DFT results

[r²SCAN+rVV10] CaAs in P-62m: mass per unit volume = 3.67 g/cc, energy above the lowest-energy combination of other phases = -35 meV per atom, cohesive energy = 3.93 eV/atom